DFT results

According to DFT (PBEsol), Hf2BC3 (Imm2, no. 44) has a theoretical Eg of 0.0 eV. At the HSE12s+SOC level, the (100) surface of BaAu2GaGe (P4/nmm) (4.6 Å film) shows a theoretical Eg of 0.0 eV.